Simulation summary

## monoclinic C3 Nb1 Ru1 W1 (Cm, #8)
r2SCAN+SOC results
ΔE<sub>f</sub>: -0.05 eV per atom

## monoclinic O16 Sc5 Sr4 Y3 (Pm, #6)
HSE06 results
ΔE<sub>f</sub>: -3.47 eV per atom

## tetragonal As2 Si1 Sr1 (I-42d, #122)
r2SCAN results
ΔE<sub>f</sub>: -0.76 eV per atom

## Zn2Hg2Se3Te (P3m1)
HSE06 results
ΔE<sub>f</sub>: -0.52 eV per atom